We ran r2SCAN on CrB-type yttrium monosilicide (-1.5% uniaxial strain along [010]) and found that its longest distance from Y to its first shell of neighbours is 3.113 Å and its mean transverse strain is 0.210 %. We ran HSE06 on monoclinic SrYScTe₄ (P2/m) (+0.8% biaxial strain in the (001) plane) and found that its longest distance from Y to its first shell of neighbours is 3.084 Å and its strain normal to the (001) plane is -0.660 %. When Sr2YAgSe4 (P2/m) (at 4 GPa) is calculated with r2SCAN, the longest distance from Y to its first shell of neighbours is 2.861 Å and the change in volume is -6.277 %.